First-principles data

* α-cristobalite SiO2(101) with 4.9 single silanols per nm², C atom (in C6H18N3Sn; bonded to 3 H and N; one of 6 alike) of the adsorbed product of the step O-H* + Sn(NMe2)4 → O-Sn(NMe2)3* + HNMe2, coverage 0.61 per nm²: r2SCAN ΔSCF on r2SCAN+rVV10 geometries (remark: its lab check passed, but had no case like this; the product may have lower forms) BE(C 1s) relative to E_vac of the surface prior to adsorption (single-line experimental calibration) 291.40 eV
* O-precovered Ru(0001) (0.25 ML, hcp sites, 2×2), C atom (bonded to 3 H and C; one of 3 alike) of intact adsorbed GaEt3, coverage 0.99 per nm²: r2SCAN ΔSCF on r2SCAN+rVV10 geometries (remark: its lab check passed, but had no case like this; at best metastable, as a reacted form is lower) C 1s core-level binding energy relative to E_F (calibrated against one experimental peak) 283.96 eV
* bare NiSi(010), in the setting Pnma, whose b is the shortest axis, C atom (bonded to 3 H and N; one of 2 alike) of intact adsorbed SiMe3(NMe2), coverage 0.89 per nm²: PBEsol ΔSCF on r2SCAN+rVV10 geometries (remark: its lab check passed, but had no case like this; the thin slab distorts; the surface is metastable, as it has a lower form) C 1s core-level binding energy relative to E_F (calibrated against one experimental peak) 285.85 eV
* bare GaN(10-10), C atom (in C2H6N; bonded to 3 H and N; one of 2 alike) of the adsorbed product of the step SiMe3(NMe2) → SiMe3* + NMe2*, coverage 1.01 per nm²: r2SCAN ΔSCF on r2SCAN+rVV10 geometries (remark: its lab check passed, but had no case like this; the product may have lower forms) BE(C 1s) relative to E_vac of the surface prior to adsorption (single-line experimental calibration) 289.88 eV
* gaseous dichlorobis(cyclopentadienyl)titanium (TiCp2Cl2), C atom (bonded to H, 2 C and Ti; one of 10 alike), isolated molecule: HSE06 ΔSCF on r2SCAN+rVV10 geometries E_B(C 1s) (E_vac = 0, calibrated to one experimental line) 290.61 eV, C 1s CLS relative to C coordinated to 4 H in an isolated CH4 molecule -0.23 eV
* gaseous (3-dimethylaminopropyl)dimethylindium (InMe2(dmp)), C atom (bonded to 2 H, N and C), isolated molecule: r2SCAN ΔSCF on r2SCAN+rVV10 geometries (remark: its lab check passed, but lacked some of these elements) E_B(C 1s) (E_vac = 0, calibrated to one experimental line) 291.39 eV, C 1s CLS relative to C coordinated to 4 H in an isolated CH4 molecule 0.55 eV, initial-state contribution to the carbon 1s chemical shift from carbon with 4 bonded hydrogen neighbours in CH4 vapour 1.61 eV, final-state relaxation contribution to the C 1s chemical shift from carbon bonded to 4 hydrogen atoms in the free CH4 molecule -1.06 eV
* bare (100)-oriented silicon surface with asymmetric dimers in a primitive (2×2) pattern, C atom (in CH3In; bonded to 3 H and In) of reacted InMe3 (split into CH3In (on Si) and 2 × CH3 (on Si)), coverage 0.85 per nm²: r2SCAN ΔSCF on r2SCAN+rVV10 geometries (remark: its lab check passed, but had no case like this; other products may be lower) BE(C 1s) relative to E_vac of the surface prior to adsorption (single-line experimental calibration) 288.58 eV
* clean C54 TiSi2(001) surface, C atom (bonded to 3 H and C) of intact adsorbed EtOH, coverage 0.64 per nm²: r2SCAN ΔSCF on r2SCAN+rVV10 geometries (remark: its lab check passed, but had no case like this; the thin slab distorts; the surface is metastable, as it has a lower form; the hole is probably overscreened in this small cell) C 1s core-level binding energy relative to E_F (calibrated against one experimental peak) 286.18 eV